DFT results

With rVV10, we obtain for the (11-20) face of Rb2K2BeAs2 (rubidium potassium beryllium arsenide) (space group R-3m) (14.2 Å thick) (remark: doubtful: the gap is so narrow that the bands may be crossed or inverted) a calculated smallest direct gap of 0.135 eV. Calculations on the (110) face of copper(III) oxide (space group Fdd2) (14.9 Å thick) with HSE06 hybrid DFT yield a calculated smallest direct gap of 0.853 eV.